Simulation summary

Within rev-vdW-DF2, the reaction Al(Me-amd)(C2H5)* → Al(Me-amd)* + C2H5* on Al-terminated θ-CuAl2(001) (Me-amd: N,N'-dimethylacetamidinate) (remark: this method puts whole depositions too far uphill) is found to have a reaction energy at infinite separation of the adsorbed species of 0.31 eV. scission of AlBrCl2* into AlBrCl* and Cl* on γ-TiAl(110) terminated by Al was studied in rev-vdW-DF2 (remark: this method puts whole depositions too far uphill), where its reaction energy at infinite separation of the adsorbed species equals 0.13 eV. Within rev-vdW-DF2, the reaction Ti(NH3)CpCl3* → Ti(NH3)CpCl2* + Cl* on N/Ti-terminated TiN(100) (remark: this method puts whole depositions too far uphill) is found to have a reaction energy at infinite separation of the adsorbed species of 0.02 eV. the surface reaction CHC(O)O* + O* ⟶ CC(O)O* + OH* on the Mo(321) slab was studied in optB88-vdW//rev-vdW-DF2 (remark: not checked against measurements), where its reaction energy at infinite separation of the adsorbed species equals 0.24 eV.